Task: estimate the GGA-PBEsol result for K2TeCl4 (No. 139).
Answer: formation energy -1.4 eV per atom

Task: estimate the HSE06 result for Ba2SnO4 (No. 70).
Answer: electron effective mass 0.41 electron masses

Q: What does HSE06 give for Na2TlPSe4 (No. 121) (at 4 GPa)?
A: The volume is 25 Å³ per atom.

Q: What does rVV10 give for CuI (C2/m)?
A: The lowest optical phonon at the zone centre (negative if imaginary) is -49.42 cm⁻¹.

Q: What does r²SCAN give for Pb3CdSe2Te2 (No. 160)?
A: The density is 6.074 g/cm³, the mean distance to the nearest neighbour is 2.893 Å, the lattice constant a is 4.382 Å, the lattice constant c is 56.57 Å and the mean distance from the Pb site to its 4 nearest neighbours is 3.104 Å.

Task: estimate the GGA-PBEsol result for MgAl2Se4 (I-42m) (remark: doubtful).
Answer: hole mass (harmonic mean over directions) 0.866 m_e

Q: What does optB88-vdW give for 4Hb-TaS2 (P63/mmc) (-0.5% biaxial strain in the (0001) plane)?
A: The density of states within about 0.4 eV of the Fermi level is 0.543 states/eV per atom, the energy relative to the unstrained cell is 0.681 meV/atom and the mean in-plane stress, positive in tension is -1.174 GPa.

Q: What does evGW0@PBEsol give for Cu4Zn2Si2Se5S3 (P1) (+6.75% shear strain between [001] and [100])?
A: The computed smallest direct gap is 1.760 eV.

Q: What does SOGGA give for Ga4Al2N4SbP (No. 8)?
A: The volume is 14 Å³ per atom.

Q: What does GGA-PBEsol give for B2Al4Sb5As (P3m1) (remark: without LO-TO splitting)?
A: The highest zone-center phonon is 576 cm⁻¹.

Task: estimate the HSE12s+SOC result for Ti2Au2C (No. 166).
Answer: density of states within about 0.2 eV of the Fermi level 0.320 states/eV per atom

Q: What does PET-MAD-S 1.6+D3(BJ) (machine-learned potential) give for InGaAlAs3 (No. 156) (+1.5% axial strain in the [0001] direction)?
A: The volume is 25 Å³ per atom.

Task: estimate the r2SCAN+D3(BJ)-ATM result for IBr3 (No. 2).
Answer: volume 35 Å³ per atom

Q: What does LDA give for Ca2YAgSe4 (No. 10) (remark: doubtful)?
A: The electron effective mass is 0.39 electron masses.

Q: What does revTPSS give for ZrSiNbN3 (No. 156)?
A: The density of states within about 0.2 eV of the Fermi level is 0.282 states/eV per atom.

Task: estimate the r²SCAN result for Ti3Cr2Si2C7 (R3m) (on the lattice of Ti3Mo2Si2C7).
Answer: mean distance to the nearest neighbour 1.968 Å and mean distance from the Cr site to its 4 nearest neighbours 1.973 Å